Calculated properties

CAM-B3LYP run on BiVO4 [Pnna] finished: computed largest energy gap near the Fermi level = 6.484 eV, computed HOMO-LUMO energy gap ΔE_HL = 6.484 eV
r²SCAN+rVV10 run on FeRaLiF6 [P312, trigonal] finished: magnetic moment per atom = 0.56 μB per atom